Task: estimate the r2SCAN result for Y2NiReO6 [No. 14].
Answer: D_calc 7.49 g/cc, energy above the convex hull of competing phases 55 meV per atom and E_coh 6.40 eV/atom

Q: What does PBE give for KCuTiSe3 [No. 63]?
A: The D_calc is 4.58 g/cc, the energy above the convex hull of competing phases is -16 meV per atom, the E_coh is 3.89 eV/atom and the density of states at the Fermi energy is 0.17 per eV per atom.